First-principles data

[r²SCAN on r²SCAN+rVV10 geometries] Ru(0001) (clean surface), intact adsorbed H2Se, surface coverage 0.99 nm⁻² (remark: at best metastable, as a reacted form is lower): work function of the adsorbate-covered surface = 4.43 eV